hybrid DFT (HSE06) predicts that carbon on oxygen's site with extra fluorine near the interface of amorphous SiO<sub>2</sub> on amorphous InGaZnO<sub>4</sub>, model 2 (3.7 Å into the amorphous InGaZnO4 from interface 1) (remark: one site in one model; a metastable level; the glass itself may hold the carrier; includes a wider rearrangement of the stack; an unsure charge correction; this method missed its lab check) has a Fermi level above the amorphous InGaZnO<sub>4</sub> VBM at which charge states +4 and +3 have equal formation energy of 0.65 eV. TASK predicts that Zn substituting for Al near the a-Al<sub>2</sub>O<sub>3</sub>/a-InGaZnO<sub>4</sub> interface (0.4 Å into the amorphous Al2O3 from interface 2, at a site bonded to 4 O) (remark: one site in one model; a metastable level in HSE06; the glass itself may hold the carrier; not converged with the cell's size; the same calculation in HSE06 missed its lab check) has a Fermi level above the amorphous InGaZnO<sub>4</sub> VBM at which charge states 0 and -1 have equal formation energy of 0.40 eV.